DFT-PBEsol predicts that trigonal ordered Mg₀.₅Hg₀.₂₅Zn₀.₂₅S (space group P3m1) (pressure: 1 GPa) has a volume of 22 Å³/atom.
DFT (r2SCAN) predicts that orthorhombic titanium orthosilicate (space group Cmmm) (pressure: 15 GPa) has a volume of 9 Å³/atom.
HISS predicts that Co2PdPt5 (space group I4/mmm) (+1.2% uniaxial strain along [001]) has a net magnetic moment of 0.9 μB/atom.
HISS gives monoclinic Y₂CuAgSn (space group Pm) a density of states within about 0.4 eV of the Fermi level of 0.528 states/eV per atom.
DFT (r2SCAN) predicts that orthorhombic nickel monosilicide (space group Pmmn) ([010]–[100] shear strain: +3%) has a mean distance to the nearest neighbour of 2.329 Å, a shortest distance from Si to its first shell of neighbours of 2.329 Å and a longest distance from Si to its first shell of neighbours of 2.673 Å.
DFT-PBEsol gives rhombohedral Y₂RuNi₃ (space group R3̄m) a formation energy of -0.4 eV/atom.
DFT-PBEsol gives orthorhombic BeZr (space group Cmcm) a volume of 16 Å³/atom.
PET-OMAD-S (machine-learned potential) gives orthorhombic ordered AlP₀.₂₅As₀.₇₅ (space group Amm2) a bulk modulus of 71 GPa.